DFT results

* Au2Sn [Fm-3m]: SCAN N(E) within ~0.2 eV of EF 0.343 states/eV per atom, average band velocity magnitude at EF 12.56 10⁵ m/s
* NbNi3 [Pmmn]: hybrid DFT (HSE06) N(E) within ~0.2 eV of EF 0.399 states/eV per atom